| formula | space group | functional | calculated bandgap [eV] |
|---|---|---|---|
| TiNbCCl2 | P3m1 | PBEsol | 0.0 |